Simulation summary

| Compound | Case | Method | Remark | Result |
|---|---|---|---|---|
| reaction BCl(OH)(g) → BCl(g) + OH(g) | - | r2SCAN-D4//ωB97X-D3(BJ) | not checked against measurements | D_0 4.92 eV |
| parallel bilayer of MoSi2N4 sliding from AbBcBbA BcCaCcB to AbBcBbA CaAbAaC stacking | sites labeled bottom to top, uppercase for anions and lowercase for cations | DFT (LDA) | not checked against measurements | formation energy of a shear domain wall within the FK model 1.423 eV/nm; γ_DW (tensile, Frenkel-Kontorova) 2.407 eV/nm; Frenkel–Kontorova soliton width for a tensile wall 13.34 nm |
| gas-phase dissociation GaMe3(NHMe2)⁺ → GaMe2(NHMe2) + CH3⁺ | - | ωB97M-V//ωB97X-D3(BJ) | not checked against measurements | dissociation energy D_0 5.43 eV |
| amorphous SiO2 surface with an F coverage of 4.1 nm⁻² | reaction Si* + F* + Si(CH3)3(OCH3)(g) → Si(OCH3)* + SiF(CH3)3(g) at a top Si atom (originally bonded to 3 O and 1 F), periodic surface cell, 1.45 nm² in area | HSE06-D3(BJ)//r2SCAN+rVV10 | not checked against measurements; one patch of a glass that a learned potential made | ΔE_uptake of the ligand -0.24 eV |
| the gas-phase dissociative electron attachment e⁻ + SiMe2Cl2 → SiMeCl2⁻ + CH3 | - | r2SCAN-D4//ωB97X-D3(BJ) | not checked against measurements | reaction threshold energy from thermochemistry at 0 K 1.69 eV |
| single interstitial Sb atom in a-Al2O3 | mean over the most stable site of each cell | r2SCAN+rVV10 on r2SCAN geometries | not checked against measurements; a learned potential made the glass; charge or spin leaves the guest in some cells; an electronic state is unsure; inside a band | transition level ε(4+/3+) measured from the VBM -0.36 eV |
| zinc blende AlN with substitutional O on 6.25% of anions, charge-compensated by cation vacancies on 2.08% of the cation sublattice | variable-cell relaxation to zero stress, Al47N45O3 supercell | r2SCAN+rVV10 | not checked against measurements | total energy relative to the wurtzite structure 51.0 meV per formula unit |
| otherwise hydrogen-covered GaN(0001) surface | reaction NH2* + H* → NH3(g) (recombinative desorption) at two neighbouring top atoms (B-NH2 and Ga-H), three-quarters of the surface atoms H-terminated, A = 1.05 nm² per cell | r2SCAN+rVV10 | the reference surface relaxed to a lower form | zero-point correction to the activation barrier -0.04 eV; zero-point vibrational energy (ZPVE) correction to the reaction energy for forming the separated products -0.02 eV |